First-principles data

## Mn2Zn5 (C2/c)
r2SCAN+rVV10 results
remark: not the ground state
density of electronic states g(E) within roughly 0.4 eV on either side of the Fermi level: 0.425 states/eV per atom
spin polarisation in the vicinity of the Fermi level: -37.70 %
largest atomic spin magnetic moment: 3.882 Bohr magnetons

## ScTiCu4Al2 (Fddd), Lu substituting for Sc, 1 in 4
r2SCAN+D3(BJ)+SOC results
density of electronic states g(E) within roughly 0.4 eV on either side of the Fermi level: 0.309 states/eV per atom

## Ta4Ir4Al7Pb (C2/m), widely separated impurity pair
MS-B86bl results
density of electronic states g(E) within roughly 0.4 eV on either side of the Fermi level: 0.354 states/eV per atom

## CdSnGePAs (P1), Te substituting for As, 1 in 7
optPBE-vdW results
density of electronic states g(E) within roughly 0.4 eV on either side of the Fermi level: 0.154 states/eV per atom

## Ti5TaN6 (C2/m)
HSE06 results
density of electronic states g(E) within roughly 0.4 eV on either side of the Fermi level: 0.355 states/eV per atom

## CaRuFeSi2 (I-4m2)
r2SCAN results
density of electronic states g(E) within roughly 0.4 eV on either side of the Fermi level: 0.678 states/eV per atom

## RuRhAl12 (Amm2), neutral Rh on the Ru site, 56 atoms/cell
HSE06 results
density of electronic states g(E) within roughly 0.4 eV on either side of the Fermi level: 0.266 states/eV per atom

## Au4In3SnSb4 (Cm), neutral In-on-Sb antisite (site 2 of 4), 36-atom cell
HSE06 results
density of electronic states g(E) within roughly 0.4 eV on either side of the Fermi level: 0.317 states/eV per atom